Formula & System & Method & Remark & Result \\
\hline
reaction Co(acac)3(g) + 9/2 SiH2I2(g) → CoSi2(s) + 5/2 SiI2(g) + 9/2 C2H2(g) + 6 CO(g) + 21/2 H2(g) + 4 I(g) & acac: acetylacetonate & ωB97M-V with measured sublimation enthalpies and rev-vdW-DF2's formation energy of the solid & this method missed its lab check & reaction enthalpy at 298 K 24.92 eV \\
gaseous SiBr(OMe)2 & name: bromodimethoxosilicon & ωB97M-V//ωB97X-D3(BJ) & - & Si 3p share of the orbital emptied by vertical ionization 29 %; Si 3s share of the orbital emptied by vertical ionization 26 %; O 2p share of the orbital emptied by vertical ionization 19 %; Br 4p share of the orbital emptied by vertical ionization 16 %; share of the orbital emptied by vertical ionization that lies outside the free atoms' occupied shells 5 %; root-mean-square radius of the orbital emptied by vertical ionization 1.8 Å \\